## YSc2AlN4 (P2/m, monoclinic)
vdW-DF-cx results
remark: doubtful: the gap is so narrow that the bands may be inverted
hole effective mass (harmonic mean over directions): 0.314 m_e

## Sn2SiGe3 (P3m1, trigonal), Sb substitutional on Sn (SbSn) (next to 3 Ge and 1 Si), 1 of 8 replaced
WC results
remark: doubtful: it includes the strain energy of another functional's geometry
substitution energy E_sub: 0.52 eV

## wurtzite aluminium nitride(10-10) slab, 8.1-Å-thick slab
PBE+D3(BJ) results
ionization potential (IP): 5.57 eV
measured: AlN (P63mc): ionisation energy = 9.5 eV (air-exposed epitaxial film, unchanged after sputter and anneal, synchrotron ARUPS)

## BaCuCoAs2(100) slab (I-4m2, tetragonal), 4.1-Å-thick slab
PET-OMat-S (machine-learned potential) results
surface energy: 0.58 J/m²

## indium monoiodide(001) slab (Cmcm, orthorhombic), 14.1-Å-thick slab
SCAN results
electron affinity (EA): 3.49 eV

## Y2In(10-10) slab (P63/mmc, hexagonal), 13.8-Å-thick slab
PBEsol results
density of states within about 0.2 eV of the Fermi energy: 1.020 states/eV per atom

## BiSb3Te6 (Cm, monoclinic), free-standing 2D crystal, 2L
r2SCAN results
electron affinity (EA): 4.22 eV

## Sn2Si5Ge7 (Imm2), neutral Ge-on-Sn antisite, 28-atom cell
r2SCAN results
mean outward relaxation of the nearest neighbours around the defect: -0.135 Å
largest displacement of a host atom: 0.160 Å

## CrMoCN (P3m1, trigonal)
PBE results
remark: doubtful
cell length a: 2.809 Å
unit-cell edge length c: 5.437 Å
ρ: 7.777 g/cm^3
⟨dNN⟩: 2.084 Å
shortest interatomic distance: 2.048 Å

## BiCrS2Br2 (Pmm2, orthorhombic)
rev-vdW-DF2 results
V/N: 26.7 Å³ per atom

## Li2ScBiS4 (C2/m, monoclinic)
PBE results
shortest interatomic distance: 2.609 Å

## Mo2VReS8 (Pmm2, orthorhombic), neutral Mo vacancy (Vac_Mo) (site 2 of 2), calculated in a cell of 24 atoms
optB88-vdW results
remark: doubtful
density of states within about 0.4 eV of the Fermi energy: 0.454 states/eV per atom

## γ-gallium monoselenide, free-standing 2D crystal, 3L
PBE+D3(BJ) results
⟨dNN⟩: 2.461 Å
out-of-plane distance between the outermost atoms: 20.69 Å
average layer spacing d_avg: 7.938 Å

## MnCoCuAl (P4mm, tetragonal)
PBEsol results
remark: not the ground state
density of states within about 0.2 eV of the Fermi energy: 0.482 states/eV per atom
average electron speed at the Fermi level: 4.374 10⁵ m/s
spin polarization near the Fermi level: -3.88 %
largest atomic spin magnetic moment: 3.349 μB

## KLiBi2O6 (R32, rhombohedral)
PBEsol results
heat of formation: -1.17 eV atom⁻¹

## indium monoarsenide, (110) thin film, thickness t ≈ 9 Å
PBEsol results
theoretical minimum direct band gap: 0.838 eV

## Al2GaP2As (P3m1), (11-20) surface, 5.9 Å film
PBE results
surface energy: 0.81 J/m²

## CuPt-ordered Ga2PAs(11-20) slab, 7.8-Å-thick slab
PBEsol results
electron affinity (EA): 4.17 eV

## CaHg (Cmmm, orthorhombic), neutral Ca vacancy (VCa), +1% biaxial strain in the (110) plane, 32-atom supercell
PBEsol results
mean outward relaxation of the nearest neighbours around the defect: 0.036 Å
largest displacement of a host atom: 0.084 Å

## PdSeS (P21/c, monoclinic), neutral antisite Se on the Pd sublattice (SePd) (site 1 of 2), 24-atom host supercell, chemical potentials taken from the elemental phases
r2SCAN results
remark: doubtful: it includes the strain energy of another functional's geometry
formation energy E_f: 1.80 eV

## LaSbOSe2(100) slab (P4/nmm, tetragonal), 8.1-Å-thick slab
LAK results
electron affinity (EA): 4.08 eV

## Sb4Se5S (Pmn21, orthorhombic), free-standing 2D crystal, 2L
revPBE+D3 results
electron affinity (EA): 4.30 eV

## η2-AlCu
PBEsol results
cell length a: 11.93 Å
lattice parameter b: 4.057 Å
unit-cell edge length c: 6.825 Å
ρ: 5.546 g/cm^3
⟨dNN⟩: 2.440 Å
conventional unit cell angle β: 124.8 degrees
measured: density = 5.31 g/cm³ (η)

## Mg3SSe2 (Imm2, orthorhombic)
r2SCAN results
theoretical largest Eg near the Fermi energy: 3.419 eV
theoretical gap between the highest occupied and lowest unoccupied levels: 3.419 eV

## Pb4SeTe3 (P4/mmm)
optB88-vdW results
remark: doubtful: it includes the strain energy of another functional's geometry
heat of formation: -0.45 eV atom⁻¹

## SnSiGe2O8 (P-1, triclinic)
PBE results
V/N: 9.3 Å³ per atom

## Ti4AgCu(110) slab (P4/mmm, tetragonal), 8.2-Å-thick slab
PBEsol results
⟨dNN⟩: 2.650 Å
slab thickness between the outermost nuclei: 6.028 Å
shortest interatomic distance: 2.538 Å

## MnFeNi2 (I-4m2, tetragonal)
PET-OMat-S (machine-learned potential) results
remark: not the ground state
lowest Γ-point phonon frequency excluding acoustic modes (imaginary reported as negative): 205.3 cm^-1

## SnPb2S3(110) slab (I4/mmm, tetragonal), 6.0-Å-thick slab
PBE results
theoretical minimum direct band gap: 1.452 eV

## CuTiO2(11-20) slab (R-3m, rhombohedral), 8.7-Å-thick slab
rev-vdW-DF2 results
remark: doubtful: it includes the strain energy of another functional's geometry
surface energy: 1.30 J/m²

## InGa2Bi3 (P3m1, trigonal)
PBE results
cell length a: 4.652 Å
unit-cell edge length c: 11.45 Å

## γ-brass Au5Cd8, neutral interstitial Au (Au_i), calculated in a cell of 26 atoms
r2SCAN results
remark: doubtful
density of states within about 0.4 eV of the Fermi energy: 0.212 states/eV per atom